At the rev-vdW-DF2 level, the dissociation of adsorbed MoOBr into adsorbed MoBr and O on Mo/Si-terminated tetragonal MoSi$_2$(110) (remark: the saddle has no imaginary mode on a rigid slab) shows a breaking Mo-O bond distance at the TS of 2.68 angstrom, a net adsorbate charge at the transition state from Bader analysis of -1.69 e and a ZPVE correction to the forward barrier height of -0.03 eV.

At the rev-vdW-DF2 level, the reaction MoO2I* → MoOI* + O* on Mo(111) shows a breaking Mo-O bond distance at the TS of 3.48 angstrom, a ν‡ (magnitude of the imaginary frequency, fixed slab) of 46 1/cm, a net adsorbate charge at the transition state from Bader analysis of -1.89 e and a ZPVE correction to the forward barrier height of -0.02 eV.